- corundum (Al$_{2}$O$_{3}$), complex formed by a H interstitial and Mg replacing Al, charge -1, spin 1/2, about C3 symmetry, nucleus: Al with 6 O at 1.88 to 1.97 Å and 1 H at 1.91 Å, 1.91 Å from the atom with the most spin: r2SCAN on HSE06 geometries (remark: this charge is never the stable one; the isotropic part lacks core polarization) isotropic ²⁷Al HFCC -29.6 MHz, ²⁷Al anisotropic hyperfine constant b (A∥ = a + 2b) 2.95 MHz